First-principles data

With r2SCAN+rVV10, we obtain for BaSn2As2 [R-3m] a density of 5.97 g/cm3, an energy relative to competing phases of -21 meV atom⁻¹, a cohesive energy (E_coh) of 3.72 eV/atom and a density of states at the Fermi energy of 0.01 per eV per atom.
With r2SCAN+U+rVV10, we obtain for BiV3O6 [C2/m] a density of 6.06 g/cm3 and an energy relative to competing phases of 123 meV atom⁻¹.
With r2SCAN+rVV10, we obtain for Ge2MoO7 [P21] a density of 5.77 g/cm3 and a cohesive energy (E_coh) of 5.35 eV/atom.
Calculations on MoO6PdRu [P-1] with r²SCAN yield a density of 6.57 g/cm3, an energy relative to competing phases of 79 meV atom⁻¹, a cohesive energy (E_coh) of 5.04 eV/atom and a density of states at the Fermi energy of 0.20 per eV per atom.
Calculations on Fe9Si [P63/mmc] with r²SCAN yield a density of 7.48 g/cm3, a cohesive energy (E_coh) of 4.69 eV/atom and a density of states at the Fermi energy of 0.581 per eV per atom. When Fe0.9Si0.1 (disordered bcc solid solution, Im-3m) is measured, the density is 7.55 g/cm³ (298 K, approximate value).
With r²SCAN, we obtain for Sr4Sn5W2O12 [P-1] (no spin) a density of 6.09 g/cm3, a cohesive energy (E_coh) of 5.35 eV/atom and a density of states at the Fermi energy of 0.123 per eV per atom.
Calculations on YBiCo2Se5 [Cmcm] with r2SCAN+rVV10 yield a density of 6.62 g/cm3, an energy relative to competing phases of 152 meV atom⁻¹ and a cohesive energy (E_coh) of 4.09 eV/atom.
With r2SCAN+U, we obtain for AcFeO6ReSr [P4/mmm] a density of 8.52 g/cm3 and an energy relative to competing phases of 50 meV atom⁻¹.
Calculations on magnesium tetraborate [Ama2] with r2SCAN+rVV10 yield a density of 3.28 g/cm3, an energy relative to competing phases of 13 meV atom⁻¹ and a cohesive energy (E_coh) of 6.63 eV/atom.
Calculations on Cu2RuWO6 [P2/c] with r²SCAN yield a density of 6.40 g/cm3, an energy relative to competing phases of 119 meV atom⁻¹, a cohesive energy (E_coh) of 5.23 eV/atom and a density of states at the Fermi energy of 0.08 per eV per atom.
Calculations on magnesium zirconate [R3c] with r²SCAN yield a density of 4.73 g/cm3, an energy relative to competing phases of 48 meV atom⁻¹ and a cohesive energy (E_coh) of 6.57 eV/atom.
Calculations on MnN4PrZn3 [P21/m] with r²SCAN yield a density of 6.62 g/cm3, an energy relative to competing phases of 28 meV atom⁻¹ and a density of states at the Fermi energy of 0.08 per eV per atom.
With r²SCAN, we obtain for Ga5NiSiSr2 [Cmcm] a density of 5.60 g/cm3, an energy relative to competing phases of 63 meV atom⁻¹, a cohesive energy (E_coh) of 3.49 eV/atom and a density of states at the Fermi energy of 0.34 per eV per atom.
Calculations on Hf2O6Sn [Pbcn] with r2SCAN+rVV10 yield a density of 8.76 g/cm3, an energy relative to competing phases of 33 meV atom⁻¹ and a cohesive energy (E_coh) of 6.96 eV/atom.
With r²SCAN, we obtain for Al2Cu8O7 [R-3m] (without spin polarization) a density of 5.93 g/cm3 and a cohesive energy (E_coh) of 4.68 eV/atom.
Calculations on Ba2NiO5Pd [P21/c] with r2SCAN+U yield a density of 5.99 g/cm3 and an energy relative to competing phases of 44 meV atom⁻¹.
Calculations on Pt2ScTi [P4/mmm] with r²SCAN yield a density of 11.91 g/cm3, an energy relative to competing phases of 90 meV atom⁻¹, a cohesive energy (E_coh) of 6.10 eV/atom and a density of states at the Fermi energy of 0.71 per eV per atom.
With r²SCAN, we obtain for Mg2MnN4W [Pmma] a density of 7.39 g/cm3, an energy relative to competing phases of 142 meV atom⁻¹ and a cohesive energy (E_coh) of 5.04 eV/atom.
With r²SCAN, we obtain for BaGa5Ti3 [Cm] a density of 5.76 g/cm3, an energy relative to competing phases of 57 meV atom⁻¹ and a cohesive energy (E_coh) of 3.85 eV/atom.
Calculations on Ba2O9Ti5 [P4/mmm] with GGA-PBEsol yield a density of 5.67 g/cm3, an energy relative to competing phases of 43 meV atom⁻¹ and a density of states at the Fermi energy of 0.38 per eV per atom.
Calculations on Ni3O5Sn [C2/c] with r2SCAN+U+rVV10 yield a density of 6.54 g/cm3 and an energy relative to competing phases of 92 meV atom⁻¹.
Calculations on Ti2GaSi [Amm2] with r²SCAN yield a density of 5.17 g/cm3, an energy relative to competing phases of 43 meV atom⁻¹, a cohesive energy (E_coh) of 4.86 eV/atom and a density of states at the Fermi energy of 0.51 per eV per atom.
Calculations on Cs26Al2P6Te7 [P-3] with SCAN yield a density of 3.94 g/cm3.
Calculations on Cu3Ga3In2P2S6 [I-42m] with r2SCAN+rVV10 yield a density of 4.57 g/cm3, an energy relative to competing phases of 23 meV atom⁻¹ and a cohesive energy (E_coh) of 3.87 eV/atom.
Calculations on AlCrCuO4 [Imma] with r2SCAN+U yield a density of 4.98 g/cm3 and an energy relative to competing phases of 27 meV atom⁻¹.
With r2SCAN+rVV10, we obtain for O5SnZr2 [P21/m] a density of 5.47 g/cm3, an energy relative to competing phases of 197 meV atom⁻¹ and a cohesive energy (E_coh) of 6.73 eV/atom.
With r2SCAN+rVV10, we obtain for GaScSeTe2 [P-3m1] a density of 5.11 g/cm3, an energy relative to competing phases of 64 meV atom⁻¹ and a cohesive energy (E_coh) of 4.02 eV/atom.
With r2SCAN+rVV10, we obtain for NiSe6SnY2 [Pmc21] a density of 5.39 g/cm3, an energy relative to competing phases of 123 meV atom⁻¹ and a cohesive energy (E_coh) of 4.51 eV/atom.
With r²SCAN, we obtain for MnO2V [R-3m] a density of 5.61 g/cm3, an energy relative to competing phases of 110 meV atom⁻¹ and a cohesive energy (E_coh) of 5.45 eV/atom.
With r2SCAN+U, we obtain for MoO4Sr2 [I4/mmm] a density of 5.54 g/cm3 and an energy relative to competing phases of -1 meV atom⁻¹.
Calculations on double perovskite barium indium niobate with r²SCAN yield a density of 6.70 g/cm3, an energy relative to competing phases of -61 meV atom⁻¹ and a cohesive energy (E_coh) of 5.90 eV/atom.
With r²SCAN, we obtain for MnFe5Pt2 [P-4m2] a density of 11.27 g/cm3, an energy relative to competing phases of 107 meV atom⁻¹, a cohesive energy (E_coh) of 4.94 eV/atom and a density of states at the Fermi energy of 0.47 per eV per atom.